Calculated properties

* BaZnInGa2 (Imm2): r2SCAN meta-GGA bulk modulus K 50 GPa
* TaBiBa$_{2}$O$_{6}$ (C2/m), under uniaxial strain of +1.5% in the [001] direction, other dimensions fixed: DFT-LDA strain-induced change in total energy 2.800 meV per atom, uniaxial stress (+ tensile, − compressive) 3.845 GPa
* Ga$_{4}$InAsPSb$_{3}$ (P1): SOGGA11-X calculated minimum vertical band gap 2.219 eV
* In$_{7}$P$_{3}$As$_{3}$Sb (Imm2), sheared by +1.12% between the [100] and [001] axes: r2SCAN meta-GGA strain-induced change in total energy 0.427 meV per atom, shear stress 0.434 GPa
* Sc2AlInSe6 (Cm): rev-vdW-DF2 cell length a 19.05 Å, b-axis lattice constant 3.805 Å, c-axis length 6.787 Å, density ρ 4.762 g/cm^3, mean NN distance 2.601 Å, interaxial angle β in the conventional cell 90.29 °
* SnBa$_{2}$Te$_{3}$ (C2/c), (001) biaxial strain, ε$_{∥}$ = +1.5%, ε$_{⊥}$ = 0: AM05 electron band mass 0.33 mₑ
* Ce4Pt3GeIn2 (Amm2): PET-OMat-S (machine-learned potential) E$_{form}$ -0.93 eV/atom
* Mn$_{3}$NaO$_{6}$ (C2/m): CHGNet 0.3.0 (machine-learned potential) (remark: without LO-TO splitting) highest phonon wavenumber at q = 0 (without LO–TO splitting) 701 1/cm